First-principles data

Q: What does r²SCAN give for a (100)-oriented BeSnP$_2$ surface (I$\bar{4}$2d)?
A: The ionization potential is 5.50 eV.

Task: estimate the r2SCAN+rVV10 result for a (110)-oriented CdCN$_2$ surface (I$\bar{4}$2d).
Answer: ionization potential 5.84 eV